Calculated properties

According to HSE06, C₁₆H₃₂N₂O₉ (C2, monoclinic) has a calculated energy gap of 6.6 eV.

At the r²SCAN level, TiIrAl₃ (Pm3̄m, cubic) shows a calculated energy gap of 0.0 eV.

According to HSE06, MgSe (Pmmn) has a calculated energy gap of 3.6 eV. Experiment gives MgSe (zinc blende, F-43m) a band gap of 4.05 eV (300 K).

At the HSE06 level, ordered ScTe₀.₂₅Se₀.₇₅ (Pmmm, orthorhombic) shows a calculated energy gap of 0.0 eV.

At the HSE06 level, Rb₂TeOF₄ (Cmcm, orthorhombic) shows a calculated energy gap of 6.6 eV.

According to HSE06, Cs3Pb2F9 (P-3m1) has a calculated energy gap of 0.0 eV.

According to HSE06, Cs₂AgBr₇ (I4/mmm, tetragonal) has a calculated energy gap of 0.5 eV.

At the r²SCAN level, Ti₂MoCu (P4/mmm, tetragonal) shows a calculated energy gap of 0.0 eV.

At the HSE06 level, C₄H₄N₂S₂ (P2₁/c, monoclinic) shows a calculated energy gap of 3.3 eV.

At the r²SCAN level, trisilver phosphate (Pmn2₁, orthorhombic) shows a calculated energy gap of 0.7 eV.

According to HSE06, anorpiment (arsenious sulfide) (P1̄, triclinic) has a calculated energy gap of 2.6 eV. When As2S3 (orpiment, P21/c) is measured, the band gap is 2.6 eV (approximate).

At the r²SCAN level, SrAuF₆ (P1̄, triclinic) shows a calculated energy gap of 1.2 eV.

According to HSE06, LiScUSe₄ (Imma, orthorhombic) has a calculated energy gap of 2.1 eV.

At the HSE06 level, Li₉NS₃ (Pm3̄m, cubic) shows a calculated energy gap of 3.5 eV.

According to GW (G₀W₀@r²SCAN), cubic perovskite RbPbCl3 (Pm-3m) has a calculated energy gap of 3.9 eV.

According to r²SCAN, K₃CdF₆ (P1̄, triclinic) has a calculated energy gap of 0.0 eV.

At the HSE06 level, Sr₆N₃I₂Cl (P3̄m1, trigonal) shows a calculated energy gap of 2.9 eV.

At the HSE06 level, Hg3Ta2(SO4)F10 (Fdd2) shows a calculated energy gap of 3.6 eV.

At the HSE06 level, BaPtSeO₆ (P312, trigonal) shows a calculated energy gap of 3.9 eV.

According to HSE06, La₇RuBr₁₂ (R3̄, rhombohedral) has a calculated energy gap of 0.5 eV.

According to r²SCAN, Ni2B (C2/m) has a calculated energy gap of 0.0 eV. Experimentally, Ni2B (I4/mcm) has a band gap of 0 eV (metallic, no gap).

At the HSE06 level, SrAu6Ge (R-3m) shows a calculated energy gap of 0.0 eV.

At the HSE06 level, GaZrF5 (C2/c) shows a calculated energy gap of 4.6 eV.

According to HSE06, SrCu(OH)4·H2O (P2/c) has a calculated energy gap of 4.3 eV.

According to r²SCAN, Mg₂HfFeRh₄ (P4/mmm, tetragonal) has a calculated energy gap of 0.0 eV.

According to r²SCAN, Zn5Ga (Amm2) has a calculated energy gap of 0.0 eV.

According to HSE06, Zn₂InTaN₄ (Pmn2₁, orthorhombic) has a calculated energy gap of 3.0 eV.

According to r²SCAN, Li₆Zr₂O₇ (C2/c, monoclinic) has a calculated energy gap of 4.6 eV.

At the r²SCAN level, PaCoP (P3̄m1, trigonal) shows a calculated energy gap of 0.0 eV.

According to HSE06, Ni₅Pd₄ (I4/mmm, tetragonal) has a calculated energy gap of 0.0 eV.

At the r²SCAN level, HfFe2Al10 (Cmcm) shows a calculated energy gap of 0.0 eV.

At the HSE06 level, NaBaCuO₂ (P2/c, monoclinic) shows a calculated energy gap of 3.7 eV.